DFT results

Formula  System  Functional  Remark  Result
a-SiO₂ (4.1 OH/nm²)  reaction C2H5O* + H* → EtOH at a full inhibitor layer of ethanol (bound by EtOH + OH* → C2H5O* + H2O; 3.4 per nm²), 1.45 nm² periodic slab model  optB88-vdW//r2SCAN+rVV10  r2SCAN+rVV10 missed its lab check on layers' densities and losses; a lower path may exist; one patch of a glass that a learned potential made; the products lie above the transition state; the slab has a lower form  activation energy 1.58 eV
Si(100)-(2×1) surface with every surface dimer terminated by one Cl per atom  etch step (*Si)2SiCl2 → the surface without it + SiCl2(g) (SiCl2 leaving; once the site has reacted with 1 HCl), in-plane supercell area: 1.18 nm2  HSE06-D3(BJ)//r2SCAN+rVV10  r2SCAN+rVV10 missed its lab check on barriers; includes the strain of a crowded layer  activation barrier 2.46 eV; reverse barrier from the adsorbed products 0.12 eV; overall barrier including desorption (largest rise from any state to a later one) 3.13 eV